Computed values

[HSE06 ΔSCF on r²SCAN+rVV10 geometries] clean MgO(100) surface, O atom (in C2H3O2; bonded to C, and to Mg of the surface; accepting an H bond from O; one of 2 alike) of reacted acetic acid (split into C2H3O2 (on Mg) and H (on O)), adsorbed at an areal density of 0.71/nm² (remark: not checked against measurements; other products may be lower): O 1s core-electron binding energy shift (ΔCEBE) relative to O bound to C in an isolated AcOH molecule = -2.23 eV
[r²SCAN ΔSCF] HfO₄Si (#141), Sb replacing Hf, charge +1, atom: O with 1 Si at 1.66 Å, 1 Sb at 2.05 Å and 1 Hf at 2.31 Å, 2.0 Å from the defect (remark: such values missed their lab check): O 1s binding energy shift with respect to the pristine bulk = 0.82 eV, initial-state term of ΔEB(O 1s) (defective minus perfect crystal) = 1.06 eV, final-state term of the O 1s CLS (referenced to the defect-free bulk) = -0.24 eV